Ta-doped (11-23)[1-100] symmetric tilt grain boundary in hcp Ru, solute in place of Ru, solute density per area 3.63 nm⁻² by PBEsol + Landauer transport (remark: the same calculation in r2SCAN missed its lab check on pure metals' clean boundaries; may not be converged) → excess specific resistance relative to the clean boundary 0.037 fΩ m², ASR (area-specific resistance) 0.685 fΩ m², average reflection probability R 54.2 %, Landauer conductance per unit cross-sectional area 0.7922 ×10¹⁵ S/m²
O at the Σ13 (431)[-111] symmetric tilt grain boundary in bcc Mo, interstitial, 3.95 solute atoms per nm² by LAK + Landauer transport (remark: the same calculation in r2SCAN missed its lab check on pure metals' clean boundaries; may not be converged) → excess specific resistance relative to the clean boundary 0.14 fΩ m², ASR (area-specific resistance) 1.00 fΩ m², average reflection probability R 53.3 %, Landauer conductance per unit cross-sectional area 0.5316 ×10¹⁵ S/m²
Σ3 (112)[1-10] symmetric tilt grain boundary of CsCl-structured NiAl with substitutional Mn on Al sites, boundary loaded with 2.49 solute atoms per nm² by LDA + Landauer transport (remark: the same calculation in r2SCAN missed its lab check on pure metals' clean boundaries; the functionals differ widely on the added resistance; what a magnetic solute adds depends strongly on the functional; may not be converged) → excess specific resistance relative to the clean boundary 0.152 fΩ m², ASR (area-specific resistance) 0.425 fΩ m², average reflection probability R 30.9 %, Landauer conductance per unit cross-sectional area 0.7265 ×10¹⁵ S/m²
Co impurity in the coherent twin boundary (Σ3 [1-10](111) symmetric tilt) of FCC Cu, solute in place of Cu, solute density per area 3.01 nm⁻² by r2SCAN + Landauer transport (remark: this method missed its lab check on pure metals' clean boundaries; the solute hardly binds there; the solute's site lies off the boundary plane; the functionals differ widely on the added resistance; what a magnetic solute adds depends strongly on the functional; may not be converged) → excess specific resistance relative to the clean boundary 0.0614 fΩ m², ASR (area-specific resistance) 0.0866 fΩ m², average reflection probability R 8.81 %, Landauer conductance per unit cross-sectional area 1.017 ×10¹⁵ S/m²